PBEsol ΔSCF on r²SCAN+rVV10 geometries run on adsorbate-free Ru (0001) facet, surface Ru atom (bonded to 9 Ru, and to 2 C of the adsorbate; 0.1 Å above the adsorbate-free surface's top heavy atom) beside intact adsorbed hexafluoroacetylacetone (enol), coverage 0.99 per nm² (remark: its lab check passed, but had no case like this) finished: BE(Ru 3d5/2) relative to the Fermi edge with single-line experimental calibration = 279.72 eV, Ru 3d5/2 core-level shift with respect to the substrate line = -0.28 eV
r²SCAN ΔSCF on r²SCAN+rVV10 geometries run on pristine RuAl (110) facet, surface Ru atom (bonded to 6 Al and 4 Ru, and to Cl of the adsorbate; level with the adsorbate-free surface's top heavy atom; one of 4 alike) beside reacted PCl3 (split into P (on Al and Ru) and 3 × Cl (on Al and Ru)), coverage 1.00 per nm² (remark: its lab check passed, but had no case like this; its calibration, in a metal, may not carry over; other products may be lower) finished: BE(Ru 3d5/2) relative to the Fermi edge with single-line experimental calibration = 278.66 eV